[r2SCAN+rVV10] Pca2₁ Hf0.5Zr0.5O2 with Ga on 6.25% and Ta on 6.25% of the cation sites, stress-free, one quasi-random Hf14Zr14Ga2Ta2O64 cell, uniform polarization reversal with oxygen crossing the cation planes, through Pbcm: V/N_cation at the transition state = 32.30 Å³, theoretical band gap (at the transition state) = 4.22 eV